Computed values

hydroxylated α-Al2O3(0001), with 15.3 bridging OH per nm², surface O atom (bonded to 2 Al, and to Sb of the adsorbate; accepting an H bond from O; level with the adsorbate-free surface's top heavy atom) beside the adsorbed product of the step O-H* + Sb(OEt)3 → O-Sb(OEt)2* + EtOH, coverage 0.73 per nm²; HSE06 ΔSCF on r²SCAN+rVV10 geometries (remark: its lab check passed, but had no case like this; the product may have lower forms; less sure, as electrons probably drifted into a level that the hole pulls down); O 1s binding energy (referenced to the vacuum level of the adsorbate-free surface, calibrated to one measured line): 534.38 eV; ΔBE(O 1s) vs. the substrate peak: 0.22 eV
HF-mediated Si–N bond cleavage in the Si(NH2)2(OH)-NHSiH3 cluster model of SiN_x in water, explicit solvation by 2 further H2O, 1 mol dm⁻³ etchant, by an associative mechanism; ωB97M-V/SMD//B3LYP-D4 (remark: this method missed its lab check; probably overstates the barrier, as another protonated group would leave first; a deeper minimum may come first, from which it would be higher; ωB97M-V's Si-N barriers are far below those from measured etch rates); activation free energy at 25 °C (largest rise from the reactants or any earlier minimum): 49.7 kJ/mol; log10(k_Eyring/s⁻¹) per bond at 25 °C with 1 mol/L etchant: 4.1
vanadium trialuminide in I4/mmm, tetragonal, D0₂₂, ideal tension in [001], relaxed transverse and shear stresses; PBEsol; true tensile stress σ at ε = 1%: 2.57 GPa; true tensile stress σ at ε = 2.5%: 6.23 GPa; true tensile stress σ at ε = 5%: 11.8 GPa; true tensile stress σ at ε = 7.5%: 16.6 GPa; true tensile stress σ at ε = 10%: 20.7 GPa; true tensile stress σ at ε = 12.5%: 24.0 GPa
hydroxylated m-HfO2(001) with 7.6 bridging OH/nm², band of the bend of OH bonded to two Hf (the 2nd highest in wavenumber of 5 such; 4 modes per cell) at the reacting site before the step O-H* + HfCl4 → O-HfCl3* + HCl, 1.1 nm² surface cell; PBEsol (remark: not checked against measurements; rough, from few k-points); in-plane IR intensity per cell (x + y): 1400 km/mol
bare tetragonal SrTiO3(001), TiO2-ended, recoil ejection of O from the surface, kick along the outward normal to the O atom, which has 2 O-Sr and 2 O-Ti bonds to the surface and is outermost, 1.21 nm² cell at 0 K; r2SCAN; mean length of its O–Sr bonds with the surface prior to the kick: 2.68 Å; mean length of its O–Ti bonds with the surface prior to the kick: 1.95 Å; pre-recoil Bader charge Q_B of the O that receives the kick: -1.21 e; average net atomic charge (Bader) per Sr atom bonded to it before the recoil is applied: 1.62 e; average net atomic charge (Bader) per Ti atom bonded to it before the recoil is applied: 2.21 e
gaseous SiMe3(tBu), name: (tert-butyl)trimethylsilane; CCSD(T)//ωB97X-D3(BJ) (remark: not checked against measurements); vertical ionization potential: 9.41 eV; adiabatic ionisation potential (AIP): 8.41 eV
nickel monosilicide in Pnma, orthorhombic, Be diffusion by exchange with a vacancy, Si sublattice, paired with V_Si, lattice parameters b < a < c; RPBE on r²SCAN geometries (remark: the same calculation in r2SCAN missed its lab check); diffusion activation energy at constant vacancy concentration: 0.97 eV
HfO2/SiO2/Si0.75Ge0.25(001) (channel strained to Si), O atom (bonded to 1 Si at 1.62 Å and 1 Al at 1.70 Å with an angle of 139°; bonded to the added Al; at the Si0.75Ge0.25/SiO2 interface at the channel's upper face) at a Si dangling bond (backed by one Ge, one O and one Si) with Al in place of the Si (charge 0; 0.7 Å into the Si0.75Ge0.25 from the Si0.75Ge0.25/SiO2 interface at the channel's upper face) in a stack; HSE06 ΔSCF (remark: atoms' shifts narrowly missed their lab check; one small model of the interface; the alloy is an ordered stand-in); O 1s chemical shift relative to the same atom in the absence of the defect: -0.65 eV
Zn_5 on O-terminated TiN(111), O filling every site of the next N layer, most stable structure located, not reacted with the substrate; RPBE (remark: the same calculation in r2SCAN+rVV10 missed its lab check; a larger cell may hold a lower, longer shape; an idealized termination); cluster binding energy per atom vs. separated adatoms on the surface (positive = bound): 0.27 eV; ΔE for detaching one adatom to infinite separation on the surface: 0.22 eV; excess energy per atom relative to the bulk metal: 0.46 eV; energy released per atom on forming the adsorbed cluster from free gas-phase atoms (positive if exothermic): 0.28 eV; fragmentation energy into adsorbed clusters of 3 and 2 atoms: 0.65 eV
oxygen diffusion toward the stepped Ru(10-15) surface from below, 14.8 at./nm² of adsorbed O (15 per simulation cell), weakest-bound atom migrating from the deeper (2.15–4.3 Å) to the shallower (≤ 2.15 Å) subsurface region, most stable site in each, others as surface spectators; RPBE on rescaled rev-vdW-DF2 geometries (remark: not checked against measurements); overall barrier height excluding zero-point energy: 1.39 eV
loss of one F atom from adsorbed AlF2 to the surface, forming AlF* and F*, on Al-terminated NiAl(100); rev-vdW-DF2; d_TS(Al-F), breaking bond: 2.94 Å; magnitude of the imaginary vibrational wavenumber at the saddle point, slab kept rigid: 68 cm⁻¹; net Bader charge of the adsorbate at the transition state: -1.17 e; zero-point vibrational energy correction to the forward reaction barrier: -0.02 eV
scission of the Sn-O linkage in Sn(OH)3-OIn(OH)2(H2O), a cluster model for an oxide containing In, Ga, Zn or Sn such as IGZO or ITO, by HCl in water, 3 extra explicit H2O, [preassociated etchant] = 1 M, via initial coordination of the entering group to the metal; B3LYP-D4/C-PCM (remark: this method missed its lab check; the metal has fewer neighbors than in many solids, so may react far more easily than its film; the metal may hold too few waters; ωB97M-V's barriers on metals are below measured ones; forms with a further bridge, which can be much lower, were left out); ΔG(lower → upper point) at T = 25 °C using the barrier-determining pair from ωB97M-V: 47.4 kJ/mol